DFT results

reaction Hf(HCl)Cp2N* → HfCp2N* + HCl* on Hf/N-terminated HfN(100)
functional: rev-vdW-DF2
remark: a reactant or product has no intact minimum; further bonds break past the saddle
transition-state Hf–Cl bond length for the bond being broken: 2.96 angstrom
magnitude of the imaginary vibrational wavenumber at the saddle point, slab kept rigid: 84 1/cm
transition-state net Bader charge of the adsorbate: -0.81 e